Calculated properties

| Compound | System | Method | Remark | Electric quadrupole coupling constant C_Q of the O-17 nucleus [MHz] | EFG asymmetry parameter η |
|---|---|---|---|---|---|
| InGaZnO4 in the amorphous phase | O atom (bonded to 2 In and 1 Ga; 2.74 Å from the defect) at an O vacancy (charge +2; the missing O was bonded to 1 In, 1 Ga and 1 Zn; nearest metals In at 2.1 Å, Ga at 2.3 Å, Zn at 2.4 Å, In at 3.0 Å and In at 3.4 Å) | r²SCAN | such values missed their lab check; a learned potential made the glass | 3.03 | 0.58 |